First-principles data

## Ga5AlAs6 [Cm]
PBE+D3 results
atomic volume: 23.7 Å³/atom

## beta-Ta [P4_2/mnm, #136], -3% [001] uniaxial strain, lateral dimensions fixed
DFT (PBEsol) results
density of states within about 0.4 eV of the Fermi energy: 0.836 states/eV per atom
ΔE vs. the undeformed cell: 18.19 meV per atom
stress along the uniaxial loading direction (positive for tension): -10.45 GPa

## Ru2SrBaO6 [P4/mmm, #123]
r2SCAN meta-GGA results
atomic volume: 12.6 Å³/atom

## VHfS4 [P-3m1, #164], (0001) in-plane biaxial strain of -2%
PBE+D3(BJ) results
density of states within about 0.4 eV of the Fermi energy: 0.386 states/eV per atom
spin polarisation near the Fermi level: 52.29 %
largest on-site spin moment: 1.035 Bohr magnetons
half-trace of the in-plane stress tensor (compression negative): -3.470 GPa

## BaSrZr2O6 [P4/mmm], +2.4% uniaxial strain along [001], other dimensions held
r2SCAN meta-GGA results
conduction-band effective mass: 0.53 m0

## HfO2 [P4_2/nmc, #137], at 5 GPa
GW (G₀W₀@PBE) results
computed minimum direct band gap: 6.395 eV
experiment: HfO2 (phase not stated) at ambient pressure: smallest direct gap 5.9 eV

## Ir6TiBaSi4 [P6/mmm, #191]
r2SCAN meta-GGA results
remark: doubtful: it includes the strain energy of another functional's geometry
formation energy: -0.54 eV per atom

## NbTa2C3 [Immm, #71]
r2SCAN meta-GGA results
density of states within about 0.2 eV of the Fermi energy: 0.302 states/eV per atom

## TiHf2S3Se3, freestanding sheet, +2% in-plane biaxial strain
HSE06 hybrid DFT results
remark: doubtful
conduction band minimum below the vacuum level: 4.95 eV

## ordered W0.5Mo0.5Se2, freestanding sheet
LAK results
remark: doubtful: it includes the strain energy of another functional's geometry
formation energy: -0.54 eV per atom

## Mg3ZnO4 [R-3m]
MACE-MPA-0+D3(BJ) (machine-learned potential) results
ΔE relative to R3m: -63.99 meV per atom

## NaI [Fm-3m, #225]
HSE06@PBE results
computed minimum direct band gap: 4.462 eV
experiment: band gap 5.8 eV